Simulation summary

formula & symmetry & functional & remark & B/G ratio & compressional wave velocity [km/s] & shear-wave speed cs [km/s] & average sound velocity [km/s] & Debye temp. [K] & minimum lattice thermal conductivity κ_min [W/m·K] \\
\hline
Mg2Cu & I4/mcm & r²SCAN & metallic, and in good metals electrons carry most of the heat & 2.23 & 5.26 & 2.79 & 3.11 & 355 & 0.88 \\
strontium zinc oxide & P3_121 & r²SCAN & - & 3.12 & 5.38 & 2.55 & 2.87 & 345 & 0.95 \\
scandium platinum silicide Sc3Pt7Si4 & C2/m & r²SCAN & metallic, and in good metals electrons carry most of the heat & 2.56 & 4.82 & 2.44 & 2.74 & 324 & 0.85 \\
C4H14Cl4HgN2 & P2_1/c & r2SCAN+rVV10 & - & 2.71 & 3.49 & 1.74 & 1.95 & 263 & 0.80 \\